DFT results

| Crystal | Case | Functional | Remark | ETS relative to the gas-phase reactant [eV] |
|---|---|---|---|---|
| the reaction SiH4* → SiH3* + H* on Mo(110) precovered with 10.7 O per nm² | 1.12 nm² cell | rev-vdW-DF2 | this method missed its lab check on clean surfaces' barriers; the layer has a lower arrangement that the search missed; any barrier to entering the layer is left out | -0.22 |